First-principles data

| compound | symmetry | theory | net magnetic moment μ [Bohr magnetons per atom] |
|---|---|---|---|
| rhombohedral Li6Ni2CuN3 | R-3 | r2SCAN | 0.0 |
| trigonal Ti2VSiP5 | P3m1 | r²SCAN+rVV10 | 0.0 |
| CaGe2Bi2 | Pbcm | r2SCAN | 0.0 |
| Cr2Cu5Ga3 | P4/mmm | r2SCAN | 0.0 |